Calculated properties

At the PET-OMat-S (machine-learned potential) level, Fe₃NiN (space group Pm3̄m, No. 221) shows a volume of 11 Å³ per atom.
At the DFT-PBEsol level, Au₁₂InSi (space group R3̄, No. 148) shows a volume of 17 Å³ per atom.